{"formula": "tetragonal rutile SnO2", "case": "(H_{i} + V_{Sn}) complex, charge -2, spin 1/2, about C1 symmetry, nucleus: Sn with 6 O at 1.94 to 2.13 Å, 2.1 Å from the atom with the most spin", "xc": "HSE06", "remark": "the isotropic part lacks core polarization", "smallest-magnitude ¹¹⁹Sn A-tensor principal component [MHz]": 149, "intermediate-magnitude principal value of the ¹¹⁹Sn hyperfine tensor [MHz]": 151, "principal ¹¹⁹Sn hyperfine coupling constant of largest magnitude [MHz]": 168}